formula; system; theory; remark; upper bound on log10(k∞/s⁻¹) at 200 °C; upper bound on log10(k∞/s⁻¹) at 300 °C; upper bound on log10(k∞/s⁻¹) at 400 °C
gas-phase reaction InCl2(StBu) → InCl2 + StBu; -; a collision-limit estimate on r2SCAN-D4//PBE0-D3(BJ); not checked against measurements; -10.2; -4.9; -1.3
gas-phase reaction NbCl → Nb + Cl; -; a collision-limit estimate on CCSD(T)//PBE0-D3(BJ); "not checked against measurements; spin-orbit coupling is treated only roughly"; -33.0; -24.6; -18.8
gas-phase reaction Si(CF3)(OMe)3 → Si(CF3)(OMe)2 + OMe; -; a collision-limit estimate on CCSD(T)//PBE0-D3(BJ); not checked against measurements; -37.8; -27.7; -20.6
the gas-phase reaction SbCl2(OH) → SbCl2 + OH; -; a collision-limit estimate on PBE0-D3(BJ); not checked against measurements; -20.2; -13.6; -9.0
the gas-phase reaction Te(hmds)2 → Te(hmds) + hmds; hmds: bis(trimethylsilyl)amido; a collision-limit estimate on ωB97M(2)//PBE0-D3(BJ); not checked against measurements; -4.6; 0.1; 3.5
gas-phase reaction ZrH4 → ZrH3 + H; -; a collision-limit estimate on ωB97M(2)//PBE0-D3(BJ); not checked against measurements; -15.9; -10.1; -6.1
gas-phase reaction Ru(acac)3 → Ru(acac)2 + acac; acac: acetylacetonato; a collision-limit estimate on ωB97M-V//PBE0-D3(BJ); not checked against measurements; -12.9; -6.9; -2.7
gas-phase reaction Sb(CF3)3 → Sb(CF3)2 + CF3; -; a collision-limit estimate on ωB97M(2)//PBE0-D3(BJ); not checked against measurements; -5.8; -1.4; 1.8
the gas-phase reaction Hf(NMe2)3(Me-amd) → Hf(NMe2)3 + Me-amd; Me-amd: N,N'-dimethylacetamidinato; a collision-limit estimate on ωB97M-V//PBE0-D3(BJ); not checked against measurements; -32.7; -23.5; -17.0
gas-phase reaction BMe2(CH2tBu) → BMe2 + CH2tBu; -; a collision-limit estimate on CCSD(T)//PBE0-D3(BJ); not checked against measurements; -25.1; -17.2; -11.6
gas-phase reaction Ti(MeCp)Br3 → Ti(MeCp)Br2 + Br; -; a collision-limit estimate on ωB97M-V//PBE0-D3(BJ); "not checked against measurements; unsure, as CCSD(T) disagrees"; -10.7; -5.8; -2.3
gas-phase reaction Ge(NH2)2 → Ge(NH2) + NH2; -; a collision-limit estimate on r2SCAN-D4//PBE0-D3(BJ); not checked against measurements; -19.6; -13.1; -8.6
gas-phase reaction BMe2(NEt2) → BMe2 + NEt2; -; a collision-limit estimate on PBE0-D3(BJ); not checked against measurements; -34.0; -24.5; -17.8
gas-phase reaction ZrCl3(OSiH3) → ZrCl2(OSiH3) + Cl; -; a collision-limit estimate on ωB97M(2)//PBE0-D3(BJ); not checked against measurements; -35.1; -25.8; -19.3
gas-phase reaction Hf(CF3)(NMe2)3 → Hf(NMe2)3 + CF3; -; a collision-limit estimate on ωB97M-V//PBE0-D3(BJ); not checked against measurements; -21.5; -14.3; -9.3
the gas-phase reaction Si(CH2tBu)F3 → SiF3 + CH2tBu; -; a collision-limit estimate on CCSD(T)//PBE0-D3(BJ); not checked against measurements; -25.5; -17.6; -12.0